First-principles data

YTiNi in P4/nmm by r2SCAN → reflectance dip wavelength 460 nm, reflectance at the dip 45 %